Computed values

ZnEt2/Ru(10-10) adsorption system with no coadsorbates, coverage 1.09 per nm², reacted: split into ZnC2H5 (on Ru) and C2H5 (on Ru), 1 Zn-C bond opened / r2SCAN+rVV10 (remark: this method missed its lab check; other products may be lower) / energy of reactive adsorption from the gas phase, negative for exothermic adsorption -3.57 eV
formation of NH2* and H* from adsorbed NH3 on (010)-oriented ScSi with Sc/Si surface termination (Miller indices for c < a < b) / RPBE//rev-vdW-DF2 / forward barrier Ea,fwd, referenced to the adsorbed reactant 1.13 eV / saddle-point energy with respect to the gaseous reactant 0.49 eV
hydroxylated α-quartz SiO2(10-10) with 7.6 vicinal Si–OH per nm², band of the Si-O stretch of OH bonded to Si (the higher in wavenumber of 2 such; 3 modes per cell) at the reacting site before the step O-H* + HfCl4 → O-HfCl3* + HCl, cell area 1.3 nm² / r2SCAN+rVV10 (remark: such values missed their lab check in r2SCAN+rVV10) / harmonic frequency ω of the band's lowest-frequency mode 956 cm^-1 / highest harmonic frequency in the band 977 cm^-1
gas-phase dissociative electron attachment e⁻ + AlCl2(iPr-amd) → AlCl(iPr-amd)⁻ + Cl, iPr-amd: N,N'-diisopropylacetamidinato / r2SCAN-D4//ωB97X-D3(BJ) (remark: not checked against measurements) / thermochemical threshold Eth(0 K) 4.52 eV
P_Ru substitutional defect in amorphous Ru37Ta37N26, mean of the per-site values / RPBE on r2SCAN geometries (remark: not checked against measurements; a learned potential made the glass; only 2 sites gave a value) / substitution energy relative to bulk P and bulk Ru -0.77 eV
m-zirconium dioxide, S substituting for O, charge +1, spin 1/2, on the O site with 3 Zr at a mean 2.09 Å, about C1 symmetry, nucleus: O with 3 Zr at 2.08 to 2.16 Å, 2.6 Å from the atom with the most spin / HSE06 (remark: this charge is never the stable one) / isotropic ¹⁷O HFCC -5.94 MHz / anisotropic part b of the ¹⁷O hyperfine interaction (A∥ = a_iso + 2b) -4.33 MHz / ¹⁷O quadrupole coupling constant -1.29 MHz / η_EFG 0.66 / atomic spin population (Voronoi partitioning) 0.025 electrons / PAW-sphere s spin population of the atom 0.001 electrons
additional lithium atom in the amorphous TeO2 matrix, +1 charge state, average over supercells / r2SCAN (remark: a learned potential made the glass) / Q_Bader(Li) at the saddle point of the migration path 0.90 e / transition-state total magnetic moment for migration 0.0 μ_B / nearest-neighbor distance of Li at the transition state of migration 1.79 Å / elastic strain energy of the glass network at the migration transition state 1.14 eV
the reactant complex of the gas-phase abstraction HfI4 + SiCl3 → HfI3 + SiCl3I, doublet / ωB97X-D3(BJ) / Hf-I bond length (bond that breaks during the reaction) 2.65 Å / Mayer bond order for the hafnium–iodine bond that undergoes cleavage in the reaction 1.20 / Si–I distance (bond formed in the reaction) 3.43 Å / Si–I Mayer BO (bond made in the reaction) 0.10
free-standing HfO2 slab (parent phase: antipolar orthorhombic Pbca, orientation: (100), cation layers: 7), indexed with a = 10.0 Å, b = 5.2 Å, c = 5.0 Å, no adsorbates / r2SCAN+rVV10 (remark: not checked against measurements) / effective coordination number (ECoN) of cation layer 1 from the higher-vacuum-level surface 4.9 / effective coordination number (ECoN) of cation layer 3 from the higher-vacuum-level surface 6.2
aqueous reaction of HF with Si(NH2)3–NH2 (a molecular model of silicon nitride) to cleave the Si–N linkage, no further explicit waters, etchant at 1 mol/L, associative path / PBE0-D3(BJ)/SMD//B3LYP-D4 (remark: this method missed its lab check) / ΔGRC relative to isolated reactants (T = 25 °C) -29.0 kJ/mol / Gibbs free energy of the first transition state (Si-F bond formation and H transfer) relative to the separated reactants at 25 °C 14.5 kJ/mol / free energy ΔG of the reaction intermediate referenced to infinitely separated reactants (adduct, 25 °C) -62.9 kJ/mol / Gibbs free energy of TS2 (Si–N bond cleavage) relative to the separated reactants at 25 °C -49.3 kJ/mol / G(product complex) − G(separated reactants) at 25 °C -75.9 kJ/mol
gaseous Ti(NMe2)(OH), name: (dimethylamido)(hydroxo)titanium / G0W0@ωB97X-D3(BJ)//ωB97X-D3(BJ) (remark: not checked against measurements) / EB of occupied level 7 (numbered from the HOMO, degenerate levels grouped) 13.9 eV / EB of occupied level 8 (numbered from the HOMO, degenerate levels grouped) 15.0 eV / EB of occupied level 9 (numbered from the HOMO, degenerate levels grouped) 15.5 eV / EB of occupied level 10 (numbered from the HOMO, degenerate levels grouped) 15.5 eV / EB of occupied level 11 (numbered from the HOMO, degenerate levels grouped) 16.2 eV / EB of occupied level 12 (numbered from the HOMO, degenerate levels grouped) 19.9 eV
wurtzite indium(III) nitride, interstitial Pd / r2SCAN (remark: this charge state isn't settled) / net atomic charge of Pd from Bader analysis, defect charge state +2 0.38 e
WPt2 (Immm) / PBEsol (remark: not checked against measurements) / G/A (ballistic) across (001) 0.540 ×10¹⁵ S/m² / G/A (ballistic) across (100) 1.23 ×10¹⁵ S/m² / G/A (ballistic) across (010) 0.733 ×10¹⁵ S/m² / G/A (ballistic) across (110) 1.08 ×10¹⁵ S/m² / G/A (ballistic) across (101) 1.18 ×10¹⁵ S/m² / G/A (ballistic) across (011) 0.695 ×10¹⁵ S/m²
Ti substituting for Cu at the Σ5 (310)[001] symmetric tilt grain boundary in fcc Cu, one Ti atom per 0.20 nm² of boundary, pulled along its normal at 0 K with the lateral lattice held, 40-site bicrystal 3.6 Å across at its narrowest with boundaries 12 Å apart / r2SCAN / average transverse stress at the maximum normal stress, tensile positive 13.2 GPa / shear stress τ on the boundary plane at maximum σn 0.0 GPa
zinc-blende ZnSe (F-43m), P on Se's site, net spin 0 μB at charge +1 and 1 μB at charge 0 / r2SCAN + one-dimensional multiphonon theory with HSE06 coupling (remark: one vibration describes it poorly; one charge would lose its carrier to a band; other routes probably dominate; such values missed their lab check badly, and real capture can be far faster) / electron trapping cross-section at room temperature, direct multiphonon mechanism, trap charge +1 before capture 7.2e-18 cm²
the reaction SiHF3* → SiHF2* + F* on Mo/Si-terminated tetragonal MoSi2(110) / r2SCAN+rVV10//rev-vdW-DF2 (remark: the same calculation in rev-vdW-DF2 missed its lab check; it probably has a faster way to split) / forward barrier Ea,fwd, referenced to the adsorbed reactant 1.19 eV / saddle-point energy with respect to the gaseous reactant -0.01 eV
bare AlN(10-10), C atom (in C4H10AlO; bonded to 3 H and Al) of reacted AlMe2(OiPr) (split into C4H10AlO (on Al and N) and CH3 (on Al)), coverage 0.59 per nm² / r2SCAN ΔSCF on r2SCAN+rVV10 geometries (remark: its lab check passed, but had no case like this; other products may be lower) / C 1s core ionization energy (relative to the vacuum level of the surface with no adsorbate, calibrated using one experimental peak) 288.70 eV
cubic aluminum (#225), interstitial I, I kicks out one Al and occupies its site, I2 partial pressure of 1 bar, neglecting compound formation / RPBE on rescaled r2SCAN geometries (remark: not checked against measurements; the small cell strains the interstitial, raising its energy) / log10 of the equilibrium concentration of dissolved I in atoms per host atom at 100 °C -82.5 / log10 of the equilibrium concentration of dissolved I in atoms per host atom at 400 °C -47.2 / log10 of the equilibrium concentration of dissolved I in atoms per host atom at 800 °C -30.8
substrate-free film of 6 cation layers cut parallel to (10-10) from a wurtzite-type ZnO crystal (P63mc), 2×1 cell, bare, doped with 2 N for O and 1 O vacancy per 34 Å² cell, dopants in the middle layers / one-shot HSE06 on r2SCAN+rVV10 orbitals and geometries (remark: not checked against measurements; unsure, as the film's gap is nearly or fully closed in r2SCAN+rVV10) / dissolution energy of N from NH3 with formation of H2O 2.838 eV per N
Langmuir–Hinshelwood step Al(CH3)3* + NiCl2* → Al(CH3)3Cl* + NiCl* on Ni(111) / RPBE//rev-vdW-DF2 (remark: this method puts whole depositions too far uphill; a bond is so stretched that an adsorbate may be little more than its pieces) / reaction energy for separately adsorbed reactants and products 0.30 eV
zinc-blende gallium(III) arsenide, Pt substituting for Ga, charge 0, spin 3/2, about Td symmetry, nucleus: Ga with 4 As at 2.45 to 2.46 Å, 8.01 Å from the atom with the most spin, mean of 12 alike / r2SCAN on HSE06 geometries (remark: the ground state is unsure) / atomic spin population (Voronoi partitioning) 0.007 electrons
the reaction HCOOH* → CHOH* + O* on Ir(111) precovered with 1.9 acac per nm², 1.61 nm² cell, acac: acetylacetonate / RPBE//rev-vdW-DF2 (remark: any barrier to entering the layer is left out) / saddle-point energy with respect to the gaseous reactant 1.14 eV
stibnite Sb2S3 (Pnma), Cl on S's site, on the 4c site with 3 Sb neighbours at a mean 2.75 Å / DD-RSH-CAM / nearest-neighbour distance dNN of Cl (neighbour: Sb), charge +1 2.74 Å / off-centre displacement of the Cl atom at charge +1 0.05 Å / nearest-neighbour distance dNN of Cl (neighbour: Sb), charge -1 2.50 Å / off-centre displacement of the Cl atom at charge -1 0.16 Å
cubic cobalt (#225), Cu impurity on the (111) surface, unreconstructed vicinal (332), close-packed B-type steps (triangular microfacet), terrace width 11.3 Å, one Cu per 7.3 Å of step length, Cu adatom at an hcp terrace site / PBEsol (remark: converged only to about 0.04 eV) / work function change relative to the clean surface -0.41 eV
amorphous Si3N4 with NH2 and NH surface densities of 4.3 and 4.3 nm⁻², etch step (*N)SiF3 + HCl(g) → *NH + SiClF3(g) (HCl breaking the last Si-N back bond; once the site has reacted with 2 HF), at the Si atom initially coordinated to three F at 1.57, 1.58 and 1.59 Å and one N at 1.68 Å, breaking the 1.68 Å bond, 1.16 nm² supercell / r2SCAN+rVV10 (remark: one patch of a glass that a learned potential made; one site of one small amorphous model; the reference surface relaxed to a lower form; the surface is metastable, as it has a lower form) / HOMO level of the slab before the etch step (E_vac = 0) -5.09 eV / slab LUMO energy vs. vacuum before the reaction step -0.93 eV
a shorted capacitor of wurtzite Al0.86B0.14N (0001) between Rh(111) electrodes, 8 cation planes thick, ordered alloy with zigzag chains of the rarer cation, fcc Rh strained to fit the film, abrupt single-domain model / HSE06 band edges on the r2SCAN+rVV10 line-up (remark: this method missed its lab check) / Φn (P pointing away from the interface) 3.85 eV / electron Schottky barrier height with polarization pointing toward the interface 2.94 eV / p-type Schottky barrier with polarisation pointing away from the interface 1.97 eV / hole barrier height for polarization directed toward the interface 2.88 eV
W diffusion along the Σ17 (530)[001] symmetric tilt grain boundary in bcc Mo / RPBE (remark: the same calculation in r2SCAN missed its lab check) / Em of the W–vacancy complex on Mo sites, ∥ [001] 1.53 eV / Em of the W–vacancy complex on Mo sites, ∥ [3-50] 1.53 eV / energy barrier for W interstitial or interstitialcy migration along [001] 1.08 eV
Ge(110), with one H on each top Ge atom, etch step (*Ge)(*GeH)2Ge(OH) + HF(g) → (*Ge)(*GeH)GeF(OH) + *GeH2 (HF breaking the Ge-Ge chain bond), 1.36 nm² cell / r2SCAN+rVV10 (remark: this method missed its lab check on barriers) / reaction barrier measured from the adsorbed initial state 2.11 eV / TS energy relative to isolated reactants 1.56 eV / reverse activation barrier 1.13 eV
monolayer of MoS2, then modified (S replaced by 2 O: 11.5 per nm²), recoil ejection of MoO4 from the surface, kick along the outward normal to the group MoO4 as a whole with ligands that it shared with its neighbours, which has 2 Mo-O and 3 O-Mo bonds to the surface and whose Mo lies 1.85 Å below the highest atom, 1.40 nm² cell at 0 K, one trajectory after a recoil of 24.06 eV, the departing fragment being the kicked atoms with any ligands that hung on them, less any that have broken away / r2SCAN molecular dynamics / Δz(t = 9.73 fs) of the outgoing fragment 0.52 Å / Δz(t = 20.14 fs) of the outgoing fragment 1.03 Å / Δz(t = 30.7 fs) of the outgoing fragment 1.51 Å / Δz(t = 42.78 fs) of the outgoing fragment 2.01 Å / Δz(t = 57.12 fs) of the outgoing fragment 2.57 Å / Δz(t = 69.76 fs) of the outgoing fragment 3.02 Å
orthorhombic iridium monosilicide (#62), Cl(i) migration, along [010], the fastest diffusion direction, p(HCl) = p(H2) = 1 bar, assuming a dilute solution and no compound formation / PBEsol + harmonic transition-state theory on rescaled r2SCAN geometries and vibrations (remark: not checked against measurements; the small cell strains the interstitial, raising its energy; the small cell strains the saddle, raising its energy) / log10 P (permeability in atoms/m/s, T = 100 °C) -70.2 / log10 P (permeability in atoms/m/s, T = 400 °C) -31.5 / log10 P (permeability in atoms/m/s, T = 800 °C) -13.5
GaAs (F-43m) at a substitutional Hg doping level of 6.9×10²⁰ cm⁻³ (Ga-site dopant fraction x = 3.12%), without spin-orbit coupling, periodic arrangement of neutral dopant atoms, undoped bulk r2SCAN cell dimensions / TASK on r2SCAN geometries (remark: the same calculation in HSE06 missed its lab check) / blue shift of the absorption edge 0.262 eV / m*h,opt 0.409 mₑ / bare plasma energy 1.52 eV
ZnInGaO4 (R3m), H on O's site, ordered model, (1 Ga + 3 Zn)-coordinated O site, charge +1 / PBEsol (partly with r2SCAN force constants) + T-matrix (remark: not checked against measurements; the defect's scattering is probably a little low; a charged defect's resonance can depend on the cell's size; the real, disordered material conducts heat much less well) / lowest phonon resonance frequency (sharp or broad resonance) in the scattering phase shifts 2.5 THz